Calculated properties

* cubic Ti4Ni7Ge6 (Im-3m), nickel-site cobalt (CoNi) (6-fold site), 1 out of 14: r²SCAN density of states within about 0.4 eV of the Fermi level 0.856 states/eV per atom
* monoclinic TaNbNi2Al4 (Cm), tantalum-site tungsten (WTa), 1 out of 4: GGA-PBEsol density of states within about 0.4 eV of the Fermi level 0.715 states/eV per atom
* tetragonal NbRhPtCu (I-4m2), rhodium-site palladium (PdRh), 1 out of 8: LDA density of states within about 0.4 eV of the Fermi level 0.439 states/eV per atom
* Ni2Ag2In5Bi (P3m1), Ga substituting for In (6-fold site), 1 in 15: AM05 density of states within about 0.4 eV of the Fermi level 0.435 states/eV per atom